First-principles data

monoclinic FeNb2Se6 in C2/m, monoclinic | r2SCAN+rVV10 | shortest Fe–Se distance: 2.37 Å | shortest Nb–Se distance: 2.61 Å
(001)-oriented tetragonal MnGa3 surface in P4_2/mnm, tetragonal, half a layer of Ga termination above half a layer of Ga and MnGa | r2SCAN meta-GGA | E_vac − EF: 4.27 eV
chalcopyrite CuInSe2 in I-42d, Mg on Cu's site, in the growth that favours it most | r2SCAN with HSE06 band edges (remark: further charges may be stable) | defect formation energy at the valence band maximum (q = +1): -0.38 eV | defect formation energy at the valence band maximum (q = 0): 0.37 eV
YbIr2 in Fd-3m | r2SCAN meta-GGA | magnetic moment: 0.00 μ_B/atom
(001)-oriented monoclinic La6P2Se3S surface in C2/m, monoclinic, S termination above La and, on the other side, La termination above Se, La, P, La, Se, La and P | r2SCAN+rVV10 | average surface energy of the two slab faces: 1.22 J/m^2 | mean tensile surface stress averaged over in-plane directions: 0.4 N/m
Fe3CoB4 in Pm, (012) surface, ending in 2 B over FeCo | r2SCAN meta-GGA | E_vac − EF: 5.12 eV
cubic Sc2O3 in Ia-3, Si on Sc's site next to Si on Sc's site | r2SCAN meta-GGA | (3+/2+) CTL above the VBM: -0.02 eV | (2+/0) CTL above the VBM: 4.13 eV | (0/2-) CTL above the VBM: 4.45 eV
(001)-oriented orthorhombic Sr3Sn2O7 surface in Cmcm, orthorhombic, half a layer of O termination above Sr3Sn2O3, from the bulk band edges | r2SCAN meta-GGA | conduction band minimum below the vacuum level: 3.56 eV